Computed values

Formula; Symmetry; Method; Result
rhombohedral Zr3Fe8Cd; No. 160; r2SCAN; "root-mean-square Fermi velocity 2.10 10⁵ m/s; excess of the majority spin's squared plasma frequency over the minority's 2.6 eV²"
W3Mn3C; Fd-3m; r2SCAN; "root-mean-square Fermi velocity 2.30 10⁵ m/s; excess of the majority spin's squared plasma frequency over the minority's 0.2 eV²"
tetragonal Th3Sb; No. 82; r2SCAN; root-mean-square Fermi velocity 1.69 10⁵ m/s
orthorhombic ScNiP; No. 62; r2SCAN; root-mean-square Fermi velocity 2.72 10⁵ m/s
tetragonal LaNi2As2; No. 139; r2SCAN; root-mean-square Fermi velocity 4.94 10⁵ m/s
orthorhombic Zr11Ga5; No. 38; r2SCAN; root-mean-square Fermi velocity 1.68 10⁵ m/s
Ti3Ni16Ru4P6; C2; r2SCAN; root-mean-square Fermi velocity 0.96 10⁵ m/s
tetragonal LaCuPO; No. 129; r2SCAN; "root-mean-square Fermi velocity 4.60 10⁵ m/s; ratio of the middle to the lowest plasma frequency 6.4"
orthorhombic YPdGe2; No. 71; r2SCAN; root-mean-square Fermi velocity 5.31 10⁵ m/s
triclinic W2Os2Al11; No. 2; r2SCAN; root-mean-square Fermi velocity 2.50 10⁵ m/s
trigonal LuNiIrB; No. 153; r2SCAN; root-mean-square Fermi velocity 2.42 10⁵ m/s
cubic Li2BiSb; No. 225; r2SCAN; root-mean-square Fermi velocity 15.79 10⁵ m/s
trigonal CaY3ScSi3; No. 162; r2SCAN; root-mean-square Fermi velocity 1.60 10⁵ m/s
orthorhombic La2C2I; No. 62; r2SCAN; "root-mean-square Fermi velocity 4.30 10⁵ m/s; ratio of the middle to the lowest plasma frequency 3.0"
rhombohedral Ni4Si3P9; No. 146; r2SCAN; root-mean-square Fermi velocity 2.83 10⁵ m/s
tetragonal KSrBi2O6; No. 121; r2SCAN; root-mean-square Fermi velocity 9.35 10⁵ m/s
V2FeH2; I4/mmm; r2SCAN; root-mean-square Fermi velocity 2.20 10⁵ m/s
tetragonal LuThSe4; No. 99; r2SCAN; "root-mean-square Fermi velocity 6.83 10⁵ m/s; difference between the highest and the lowest plasma frequency in r2SCAN 4.29 eV"
orthorhombic NbPdGe; No. 62; r2SCAN; "root-mean-square Fermi velocity 2.78 10⁵ m/s; ratio of the highest to the lowest plasma frequency 1.12"
hexagonal Zr6CoAl2; No. 189; r2SCAN; "root-mean-square Fermi velocity 3.11 10⁵ m/s; ratio of the highest to the lowest plasma frequency 2.54"
hexagonal YCo3Ge2; No. 191; r2SCAN; "root-mean-square Fermi velocity 5.15 10⁵ m/s; ratio of the highest to the lowest plasma frequency 2.61"
La3Ac3B2N7; Cm; r²SCAN+rVV10; "root-mean-square Fermi velocity 4.91 10⁵ m/s; lowest plasma frequency of any direction 1.16 eV; resistivity times mean free path 80.2 10⁻¹⁶ Ω m²; resistivity times mean free path, along the best axis 44.0 10⁻¹⁶ Ω m²; resistivity times mean free path, along the worst axis 173.8 10⁻¹⁶ Ω m²; highest plasma frequency 2.38 eV"
hexagonal BaTh2Pd3P3; No. 187; r2SCAN; root-mean-square Fermi velocity 2.12 10⁵ m/s
W3NiB3; Cmcm; r2SCAN; root-mean-square Fermi velocity 4.98 10⁵ m/s